compound & symmetry & functional & cell volume per atom [Å³/atom] \\
\hline
LaLu5Sc2O12 & Cm & DFT-PBEsol & 13.2 \\